When the point defect Zn_Bi in rhombohedral Bi₂Te₃ is calculated with DD-RSH-CAM (remark: this method missed its lab check), the maximum stable charge state is 0.00 e and the minimum stable charge q_min is -1 e.
When the aqueous oxidation of the Si-Ge bond of SiH2-Ge on an edge of a ten-atom cage cut from silicon and capped with H, as on a (100) face, with Si elsewhere (a cluster model of SiGe) by H2O2 (3 further explicit waters, etchant at 1 mol/L, multistep oxidation) is calculated with ωB97M-V/C-PCM//B3LYP-D4 (remark: this method missed its lab check; the change with temperature is unreliable; ωB97M-V's barriers for Ge and SiGe are far above those from measured etch rates), the decadic logarithm of the Eyring–Polanyi rate per bond in s⁻¹ at 80 °C with etchant at 1 mol dm⁻³ is -7.5.
We ran HSE06 on r2SCAN geometries on an O atom (bonded to 2 In, 1 Ga and 1 Zn; 2.72 Å from the defect) at an O vacancy holding one H (charge -1; as H on metal; the missing O was bonded to 3 In and 1 Zn; nearest metals In at 1.7 Å, Zn at 1.7 Å, In at 2.1 Å, In at 2.5 Å and Ga at 3.6 Å) in InGaZnO₄ in the amorphous state (remark: such values missed their lab check; a learned potential made the glass; it may ionize in a larger cell; metals trap two of the electrons, and in HSE06 such forms are almost never as stable as charge +1; the sign means little, as η is near 1) and found that its ¹⁷O quadrupolar coupling constant C_Q is 2.65 MHz.
When a nearest-neighbor Be_Ga–Sc_Ga pair in wurtzite GaN (charge 0, Cs symmetry, local vibrational mode: the 2nd highest of 5) is calculated with HSE06 at r2SCAN's lattice, the vibrational frequency in the harmonic approximation is 802 cm^-1.
When an In atom (neighbours O at 2.10, 2.13, 2.17, 2.20 and 2.22 Å; nearest metal Zn at 2.99 Å; 2.16 Å from the defect) at an O vacancy with one H 2.7 Å away (charge 0; as H on metal; the missing O was bonded to 1 In and 3 Zn; the metals nearest to the vacant site are Zn at 1.9 Å, Zn at 2.0 Å, In at 2.2 Å, Zn at 2.2 Å and Zn at 3.1 Å) in amorphous multicomponent oxide with In, Ga and Zn cations in a mole ratio of 5:1:6 is calculated with DFT (r2SCAN) (remark: not checked against measurements; a learned potential made the glass; it may ionize in a larger cell; this method's Ga and In couplings were 30 to 70% too small in two measured radicals; the isotropic part lacks core polarization; this form is never the stable one in HSE06), the isotropic part of the ¹¹⁵In hyperfine tensor is 161 MHz, the smallest-magnitude eigenvalue of the In-115 hyperfine matrix is 155 MHz, the middle eigenvalue of the In-115 hyperfine matrix (ordered by magnitude) is 157 MHz and the largest-magnitude eigenvalue of the In-115 hyperfine matrix is 171 MHz.
We ran rev-vdW-DF2 on a 6-atom Sn cluster on monolayer 1T-PtSe2 (unreacted with the surface) (remark: the same calculation in r2SCAN+rVV10 missed its lab check) and found that its energy change on going from the flat-lying to the heaped or upright form is -0.71 eV.
When a gain peak (mostly the scissor of CH2 bonded to two Ir) in the infrared difference spectrum (after less before, reacting groups only, field normal to the surface, 20 cm-1 line width) of the step Me* → CH2* + H* (earlier: Me is adsorbed alone) on bare Ir(111) surface (1.0 nm² cell) is calculated with r2SCAN+rVV10 (remark: such values missed their lab check in r2SCAN+rVV10; other bonds also changed, which the equation doesn't show; the product may have lower forms), the vibrational frequency in the harmonic approximation is 1387 cm^-1.
When an O atom (bonded to 2 In and 2 Zn; 2.57 Å from the defect) at an O vacancy holding two H (charge +2; as one H on metal and a hydroxyl; the missing O was bonded to 4 In; nearest metals In at 2.1 Å, In at 2.3 Å, In at 2.3 Å, In at 2.7 Å and Zn at 3.7 Å) in indium zinc oxide (amorphous, 2 In per 1 Zn) is calculated with LAK on r2SCAN geometries (remark: such values missed their lab check; a learned potential made the glass), the ¹⁷O quadrupolar coupling constant C_Q is 3.32 MHz.
We ran DFT (LDA) on an α-In2Se3-type monolayer of AlInSe3 (Se-Al-Se-In-Se from the bottom) (the polar form is the one with its fourfold metal below, in the reversed form with its fourfold metal above, on the polar form's lattice) (remark: not checked against measurements) and found that its total energy referenced to the polar state is 19.50 meV per 5-atom cell and its V(top vacuum) − V(bottom vacuum) is 1.467 V.
We ran PBEsol on HSE06 geometries on a nearest-neighbor Al_Si–Al_Si pair in sinoite (Si₂N₂O) (charge -1, spin 1/2, about C1 symmetry, nucleus: Al with 1 O at 1.70 Å and 3 N at 1.81 to 1.87 Å, part of the defect, 1.87 Å from the atom with the most spin) and found that its quadrupole coupling constant CQ(²⁷Al) is 5.44 MHz and its atomic spin population (Voronoi partitioning) is -0.002 electrons.
We ran ωB97M-V//ωB97X-D3(BJ) on the gas-phase reaction RuCp2 + Si(OH)(OSiH3)3 → RuCp(OH) + Si(OSiH3)3(cyclo[CHCHCHCHCH]) (second reactant: a molecular model of a lone silanol; surface modeled: silica) (remark: not checked against measurements) and found that its enthalpy of reaction at 298 K is 352.2 kJ mol⁻¹, its ΔrG(100 °C, 1 bar) is 343.0 kJ mol⁻¹, its ΔrG(200 °C, 1 bar) is 340.4 kJ mol⁻¹, its ΔrG(300 °C, 1 bar) is 337.7 kJ mol⁻¹ and its ΔrG(400 °C, 1 bar) is 335.1 kJ mol⁻¹.
We ran HISS on an N dangling bond (backed by three Ga) with added F near the interface of Si3N4 on the polar faces of GaN (1.1 Å into the GaN from interface 2, the N face, (000-1), of GaN against Si3N4) (remark: one site in one model; a lower structure may be missing; the passivant doesn't stay bonded at the defect; the defect moves or rebonds away from this site; the same calculation in HSE06 missed its lab check) and found that its defect transition level (0/-1) above EV of GaN is 1.89 eV and its defect transition level (-1/-2) above EV of GaN is 2.37 eV.
When Ni(CH2CHCH2)2 adsorbed on Ni-terminated δ-Ni2Si(100) (axes b < a < c) precovered with 2.9 N(CH3)2 per nm² (1.05 nm² cell) is calculated with optB88-vdW//rev-vdW-DF2 (remark: the same calculation in rev-vdW-DF2 missed its lab check on clean surfaces; the layer rearranges into a higher form than its reference, and a lower one may exist; an adsorbed state may be short-lived; it binds differently on the clean surface), the coverage-induced change in adsorption energy from the clean surface (positive if weaker) is 1.55 eV.
When a nearest-neighbor Al_Mg–B_Mg pair in rock-salt MgO (charge +2, Cs symmetry, local vibrational mode: the 2nd highest of 4) is calculated with DFT (r2SCAN), the fraction of the mode's kinetic energy localized on the defect's B atom is 0.74, the highest single-atom kinetic energy fraction of the mode among 3 O neighbors at 1.41 Å from the defect B atom is 0.14, the kinetic energy distribution (KED) fraction for the 2nd most contributing of 3 O atoms located 1.41 Å from the defect B is 0.05, the fractional contribution to the mode's kinetic energy from the 3rd largest contributor of 3 oxygen atoms 1.41 Å from the defect's boron is 0.04 and the vibration angle of the defect's B atom from a ⟨111⟩ direction is 20 degrees.
When F on O's site in amorphous In-Ga oxide (In:Ga = 1:5) (at an O site originally bonded to Ga at 1.84 Å, Ga at 1.87 Å, In at 2.09 Å) is calculated with DD-PBE0 (remark: a learned potential made the glass; not checked against measurements; one site in one model; includes a lasting rearrangement of the glass), the Fermi level, counted upwards from the conduction band minimum, at which the ion takes two electrons and parts into a neutral O vacancy and a distant ion (charge +1) is 0.14 eV.
We ran RPBE//rev-vdW-DF2 on the CHCHCHCCHCH/Rh(100) adsorption system (remark: the same calculation in rev-vdW-DF2 missed its lab check) and found that its reaction energy of formation from gaseous CH₄ and gaseous H₂ is 7.05 eV.
We ran HISS on Cu on Al's site in α-Al2O3 in R-3c (net spin 1 μB at charge +1 and 2 μB at charge 0) (remark: the carrier changes its orbital on the way; such barriers missed their lab check, and real ones can be far lower) and found that its Marcus barrier for valence-band hole capture by the 0 charge state is 0.06 eV.
When Sb on In's site in zinc-blende InP in F-43m (net spin 0 μB at charge +2 and 1 μB at charge +1) is calculated with DD-r2SCAN + one-dimensional multiphonon theory with HSE06 coupling (remark: from an extrapolated curve; such values missed their lab check badly, and real capture can be far faster), the σn(T = 300 K) for direct multiphonon capture of an electron at a defect of charge +2 is 3e-14 cm².
When the complex formed by a vanadium-on-Si substitution and H in an interstitial position in 4H-SiC in P6₃mc (4H polytype, charge -1, spin 1/2, on the hexagonal site of Si, about Cs symmetry, nucleus: C with 3 Si at 1.85 to 1.88 Å and 1 V at 1.97 Å, 1.97 Å from the atom with the most spin) is calculated with r2SCAN on HSE06 geometries, the atomic spin population (Voronoi partitioning) is -0.026 electrons.
When the ligand transfer F* + WCl6 → Cl* + WFCl5, which hands Cl to a top Li atom (originally bonded to 5 F) on LiF(100) (1.18 nm² cell) is calculated with r2SCAN+rVV10 (remark: not checked against measurements), the pre-reaction adsorption energy, negative for a bound state is -0.45 eV, the energy of reaction between the separated reactants and the separated products is 0.03 eV, the energy of reaction from the isolated reactants to the adsorbed products, without desorption is -0.50 eV and the energy change on desorption of the gaseous product is 0.53 eV.
We ran r2SCAN with a full core hole on an O atom (neighbours Zn at 1.92 Å (which has 4 O), Zn at 1.97 Å (4 O), Zn at 2.01 Å (4 O), In at 2.29 Å (6 O)) in amorphous multicomponent oxide with In, Ga and Zn cations in a mole ratio of 1:1:2 (defect-free, quenched sample 6, 1 eV broadening, energy scale calibrated to ZnO's measured peak) (remark: such values missed their lab check; a learned potential made the glass) and found that its O K-edge absorption onset at a cross section of 0.25 Mb is 531.93 eV, its O K-edge XAS intensity-weighted average energy (IWAE, 528–548 eV) is 538.72 eV, its photon energy of the 1st of 3 absorption maxima at the oxygen K edge is 534.3 eV, its O K-edge XAS peak position (peak 2 of 3) is 537.3 eV and its hν at O K-edge XAS peak 3 of 3 is 543.6 eV.
We ran HSE06 on r2SCAN+rVV10 geometries on Ca/Ge co-substituted wurtzite AlN with cation-site fractions of 4.17% Ca and 4.17% Ge (stress-free, one quasi-random Al44Ca2Ge2N48 cell, lowest unconstrained path found for polarization reversal in 48 formula units) and found that its computed bandgap energy (at the transition state) is 4.5 eV.
When a nearest-neighbor Si_Hf–Nᵢ pair in monoclinic HfO₂ in P2₁/c (charge +2, spin 1/2, about C1 symmetry, nucleus: Hf with 7 O at 1.99 to 2.26 Å, 3.2 Å from the atom with the most spin) is calculated with PBEsol on HSE06 geometries, the atomic spin population (Voronoi partitioning) is 0.003 electrons.
We ran RPBE//rev-vdW-DF2 on N₂H₄* → NH₂NH* + H* on Ru(0001) precovered with 1.3 hfac nm⁻² (1.59 nm² cell, hfac: hexafluoroacetylacetonate) (remark: the clean surface's cell may differ in width) and found that its transition-state energy relative to that on the clean surface, both referenced to the gas phase is -0.32 eV.
When an O atom (of a hydroxyl; neighbours Ga at 2.04 Å (which has 5 O), Zn at 2.19 Å (5 O), In at 2.21 Å (7 O); H at 0.974 Å; 0.97 Å from the defect) at interstitial H (charge +1; as a hydroxyl; nearest metals Zn at 2.3 Å, Ga at 2.4 Å, In at 2.6 Å, Ga at 3.0 Å and In at 3.0 Å) in amorphous In-Ga-Zn oxide (In:Ga:Zn = 3:2:1) (1 eV broadening, energy scale calibrated to ZnO's measured peak) is calculated with LAK with a full core hole on r2SCAN geometries (remark: such values missed their lab check; a learned potential made the glass), the O K-edge absorption onset at a cross section of 0.25 Mb is 533.74 eV, the O K-edge XAS intensity-weighted average energy (IWAE, 528–548 eV) is 539.59 eV, the photon energy of the 1st of 2 absorption maxima at the oxygen K edge is 536.2 eV and the O K-edge XAS peak position (peak 2 of 2) is 542.2 eV.
When the reaction SiH4* → SiH3* + H* on Ni/Si-terminated NiSi(111) precovered with 1.9 (EtCp) per nm² (1.54 nm² cell) is calculated with optB88-vdW//rev-vdW-DF2 (remark: the same calculation in rev-vdW-DF2 missed its lab check on clean surfaces' barriers; the saddle has no imaginary mode on a rigid slab), the reverse activation barrier from the separately adsorbed products is 1.45 eV and the Ea,app (from the gas-phase reactant) is -0.09 eV.
We ran hybrid DFT (HSE06) on a near-interface O vacancy plus N at the 4H-SiC(0001)/Al₂O₃ interface (0.8 Å into the amorphous Al2O3 from interface 1, the Si face, (0001), of 4H-SiC against Al2O3) (remark: one site in one model; includes a wider rearrangement of the stack; this method missed its lab check) and found that its defect level (0/-1) above EV of 4H-SiC is 0.95 eV.
We ran r2SCAN on r2SCAN+rVV10 geometries on a surface Cu atom (bonded to 8 Cu, and to O of the adsorbate; 0.1 Å above the adsorbate-free surface's top heavy atom; one of 4 alike) beside adsorbed atomic O on pristine Cu(100) (coverage 0.99 per nm²) and found that its ground-state Bader charge of Cu is 0.23 e and its net Bader charge of the core-ionized copper atom, core-hole charge included is 0.69 e.
When the reaction SiH3CH3* → SiH2CH3* + H* on Si-terminated MnP-type RhSi(011) (axes b < a < c) precovered with 10.1 F per nm² (1.58 nm² cell) is calculated with rev-vdW-DF2 (remark: this method missed its lab check on clean surfaces' barriers; the surface itself rearranges; the layer rearranges into a lower form than its reference; the layer has a lower arrangement that the search missed; counts from the reactant's rearranged layer; may include a further rebuilding of the surface; the barrier may be too low, as DFT didn't follow the whole path), the transition-state energy relative to the adsorbed reactant is 0.09 eV.
We ran optB86b-vdW on r2SCAN geometries on K migration by the vacancy mechanism in Ti5Si3 in P63/mcm (on Ti's site, paired with a vacancy of Ti) (remark: the same calculation in r2SCAN missed its lab check) and found that its Q at fixed vacancy concentration is 2.34 eV.
We ran r2SCAN on HSE06 geometries on a nearest-neighbor Ta_Zr–Y_Zr pair in monoclinic ZrO₂ (charge -1, spin 1/2, about C1 symmetry, nucleus: Ta with 7 O at 2.01 to 2.24 Å, part of the defect and with the most spin) (remark: transition-metal guests' couplings missed their lab check; the orbital term is left out, and may be large; the isotropic part lacks core polarization; in a test radical the isotropic part was over 25% off the all-electron value) and found that its anisotropic hf constant b(¹⁸¹Ta) (defined by A∥ = a + 2b) is -51.5 MHz.
When the reaction H2O* → OH* + H* on Mo(110) precovered with 1.7 PhEt per nm² (1.75 nm² cell, PhEt: ethylbenzene) is calculated with r2SCAN+rVV10//rev-vdW-DF2 (remark: the same calculation in rev-vdW-DF2 missed its lab check on clean surfaces' barriers; the search may have missed a lower arrangement of the layer; any barrier to entering the layer is left out), the Ea,app (from the gas-phase reactant) is -0.17 eV.